PBE gives Cr substituting for Fe in V6FeNi (Pm-3) (1 in 4) an a-axis lattice constant of 4.666 Å, a doped-site bond distance d_avg, averaged over the 12 nearest neighbours of 2.609 Å and a relative change in volume per atom of 0.541 %.
PBE+D3(BJ) gives P substituting for Se in WSeTe (P63mc) (1 in 8) an a-axis lattice constant of 3.394 Å, a c of 13.01 Å, a doped-site bond distance d_avg, averaged over the 3 nearest neighbours of 2.410 Å and a relative change in volume per atom of -1.355 %.